Calculations on Gd3AsS2 (P-3m1, trigonal) with r2SCAN+rVV10 yield a magnetic moment of 0.00 μB/atom.
Calculations on NaInSn2 (P212121) with r2SCANh yield a magnetic moment of 0.00 μB/atom.
Calculations on MnNb3S6 (P6322, hexagonal) with r²SCAN yield a magnetic moment of 0.43 μB/atom.
With r²SCAN, we obtain for TiTaSbO6 (P-1, triclinic) a magnetic moment of 0.00 μB/atom.
Calculations on Mg6ZnMnO8 (P4/mmm) with HSE06 yield a magnetic moment of 0.00 μB/atom.
With r²SCAN, we obtain for Zr3Ir2Zn (Pmma, orthorhombic) a magnetic moment of 0.00 μB/atom.
With r²SCAN, we obtain for Zr15IrO32 (P1) (remark: the magnetic order is undecided) a magnetic moment of 0.02 μB/atom.
With r²SCAN, we obtain for GdCuZn2 (Cmcm, orthorhombic) a magnetic moment of 1.89 μB/atom.
Calculations on In2Te5 (Cc) with HSE06+D3 yield a magnetic moment of 0.00 μB/atom.
With r²SCAN, we obtain for In9As8N (P1, triclinic) a magnetic moment of 0.00 μB/atom.
Calculations on TcAs4 (P-1, triclinic) with r²SCAN yield a magnetic moment of 0.00 μB/atom.
With r²SCAN, we obtain for Ca4In2N (I41/amd, tetragonal) a magnetic moment of 0.00 μB/atom.
Calculations on Ca2GaPbN (P21/m, monoclinic) with r2SCANh yield a magnetic moment of 0.00 μB/atom.
Calculations on Nb2Be (I4/mcm) with r²SCAN yield a magnetic moment of 0.00 μB/atom.
With r2SCAN+rVV10, we obtain for TaV3Te8 (P-6m2, hexagonal) (remark: the magnetic order is undecided) a magnetic moment of 0.15 μB/atom.
Calculations on Cu7NiCr8O32 (P-1, triclinic) with r2SCAN+U (remark: the magnetic order is undecided) yield a magnetic moment of 0.06 μB/atom.